crystal, symmetry, functional, result
VWFe, P4/nmm, r²SCAN, V–Fe nearest-neighbor distance 2.56 Å; V–W nearest-neighbor distance 2.66 Å
FeBaSi3, #107, r²SCAN, Fe–Si nearest-neighbor distance 2.41 Å; shortest Si–Si bond length 2.60 Å; Ba–Si nearest-neighbor distance 3.26 Å
Zn2Rh5Cr, #139, r²SCAN, Rh–Zn nearest-neighbor distance 2.63 Å; Cr–Rh nearest-neighbor distance 2.64 Å; shortest Rh–Rh bond length 2.64 Å
NiCaSi, #198, r²SCAN, Ni–Si nearest-neighbor distance 2.20 Å; Ca–Ni nearest-neighbor distance 2.93 Å
Ga2PtPdZr2, #187, r²SCAN, Pd–Ga nearest-neighbor distance 2.58 Å; Pt–Ga nearest-neighbor distance 2.58 Å; shortest Zr–Zr bond length 2.95 Å
Zr2Hf, #62, r²SCAN, Hf–Zr nearest-neighbor distance 3.16 Å; shortest Zr–Zr bond length 3.17 Å
La8Ge5Sb, #82, r²SCAN, La–Ge nearest-neighbor distance 3.07 Å; La–Sb nearest-neighbor distance 3.21 Å
MgLa6Ge2Se14, #143, r²SCAN+rVV10, Ge–Se nearest-neighbor distance 2.31 Å; Mg–Se nearest-neighbor distance 2.76 Å; La–Se nearest-neighbor distance 2.99 Å